Calculated properties

MgLaNi2As2 in C2/m, #12, lead replacing magnesium (PbMg), 1 in 4 by optPBE-vdW (remark: doubtful: it includes the strain energy of another functional's geometry) → substitution energy 2.2 eV
In3Ga3SSe5, lead replacing gallium (PbGa) (next to 1 In, 2 S and 1 Se) in a sheet, 1 in 9 by DFT-LDA (remark: doubtful: it includes the strain energy of another functional's geometry) → substitution energy 1.4 eV
Zr2Pd9Zn in P4/mmm, Ag substituting for Pd (site 4 of 4), 1 in 36 by MACE-MPA-0 (machine-learned potential) → substitution energy 0.6 eV
L12 TiIr3 in Pm-3m, Lu substituting for Ti, 1 in 8 by SG4 → substitution energy 1.3 eV
vacancy-ordered double perovskite Rb2SnCl6 in Fm-3m, K substituting for Rb, 1 in 8 by PBEsol+D3(BJ) (remark: doubtful: it includes the strain energy of another functional's geometry) → substitution energy 0.2 eV
K3Ta2PbO9 in P-3m1, Y substituting for K (site 1 of 2), 1 in 6 by vdW-DF-cx (remark: doubtful: it includes the strain energy of another functional's geometry) → substitution energy -6.7 eV
K2H6PbO6 in R-3, S substituting for O, 1 in 24 by MACE-MPA-0+D3(BJ) (machine-learned potential) → substitution energy 2.5 eV
SiSe2 in P21/c, Cl substituting for Se (site 3 of 4), 1 in 32 by r²SCAN+D3(BJ) → substitution energy 0.5 eV